HSE06 predicts that ScTi2Fe3 (space group P4/mmm) has a calculated bandgap energy of 0.0 eV.

HSE06+D3 predicts that a sheet of Pt4S3Se5 (space group Cm) (2 layers) (remark: doubtful) has an electron affinity (EA) of 4.1 eV.

PBEsol predicts that an antimony-on-yttrium substitution (Sb(Y)) in hexagonal yttrium disilicide (YSi2) (space group P6/mmm, no. 191) (1-in-8 replacement) (remark: doubtful) has a substitution energy E_sub of 4.1 eV.

PBEsol predicts that a neutral calcium-on-bismuth antisite (Ca(Bi)) in tetragonal CaPt7Bi2P2 (space group I4/mmm, no. 139) (24-atom cell, chemical potentials of the pure elements) (remark: doubtful) has a ΔE_f of -1.6 eV.

rev-vdW-DF2 gives monoclinic ordered Cd0.25Hg0.75O (space group Pm, no. 6) (remark: doubtful: the cell and its end members may not have kept one structure) a mixing enthalpy with respect to Pnma HgO and Pnma CdO of 35.91 meV/atom.

optPBE-vdW gives a nanosheet of tetragonal ThOPo (space group P4/nmm, no. 129) (1-layer slab) (remark: doubtful: it includes the strain energy of another functional's geometry) a formation enthalpy of -2.6 eV atom⁻¹.

optB88-vdW gives a bromine-on-tellurium substitution (Br(Te)) (site 5 of 10) in monoclinic Ta4WTe10 (space group Cm, no. 8) (1-in-30 replacement) a DOS near E_F (about ±0.4 eV) of 0.593 states/eV per atom.

r2SCAN predicts that a lead-on-indium substitution (Pb(In)) (next to 1 In and 3 S) in monoclinic In3GaSeS3 (space group Pm, no. 6) (1-in-12 replacement) has an a-axis length of 4.712 Å, a unit-cell parameter b of 3.933 Å, a unit-cell parameter c of 10.69 Å, a ⟨d_NN⟩ (dopant site, 4-fold coordination) of 2.785 Å and a volumetric strain based on volume per atom of 0.150 %.

PBEsol predicts that the (100) surface of Sc2Cu2Zn3 (space group C2/m) (8.3 Å film) has a work function of 3.5 eV.

HSE06+BSE gives AgLaCdF6 (space group P-6) (remark: doubtful) a lowest direct exciton binding energy of 1.313 eV and a refractive index at λ = 589 nm from the Bethe–Salpeter equation of 1.656.

WC gives the (11-20) surface of TiPd4Al3 (space group R-3m) (10.9 Å film) a DOS near E_F (about ±0.2 eV) of 0.606 states/eV per atom.

HISS gives Sc4Bi2O (space group I4/mmm) a DOS near E_F (about ±0.2 eV) of 0.514 states/eV per atom.

BLYP predicts that orthorhombic LaCo5P3 (space group Cmcm, no. 63) has a DOS near E_F (about ±0.4 eV) of 0.740 states/eV per atom.

r2SCAN predicts that a (100)-oriented orthorhombic ordered AgTe0.5S0.5 surface (space group Cmc2_1, no. 36) (6.7-Å-thick slab) has an avg. NN distance r_NN of 2.492 Å, a separation of the film's two opposite outermost atomic planes of 5.348 Å and a minimum atomic pair distance r_min of 2.427 Å.

rMS-RPBEl predicts that a titanium-on-chromium substitution (Ti(Cr)) in cubic HfWCr4 (space group F-43m, no. 216) (1-in-16 replacement) has a DOS near E_F (about ±0.4 eV) of 0.854 states/eV per atom.

PBEsol gives a (010) film of TiPt2 (about 8 Å thick, with Ag for the outermost Pt) a DOS near E_F (about ±0.2 eV) of 0.840 states/eV per atom, a spin polarisation near the Fermi level of 8.36 % and a largest local magnetic moment (spin contribution) of 0.661 μB.